Calculated properties

We ran r2SCAN0 on AlGa5As6 (C222) and found that its theoretical smallest direct gap is 2.557 eV.